Calculations on TiInF6 (R-3) with DFT (PBEsol) yield a N(E) within ~0.2 eV of E_F of 0.692 states/eV per atom, a spin polarization near the Fermi level of 97.24 %, a Hill-averaged shear modulus G_H of 22.07 GPa, an E_VRH of 48.45 GPa, an elastic tensor component C11 of 43.28 GPa and an elastic tensor component C12 of -10.67 GPa.